When Ge2 Hf3 O12 Si1 (C2/c) is calculated with r2SCAN meta-GGA, the cell volume per atom is 10 Å³ per atom.
We ran r2SCAN meta-GGA on Al18 Ge1 Mg1 Mo9 Zn7 (P1) and found that its heat of formation is -0.3 eV/atom.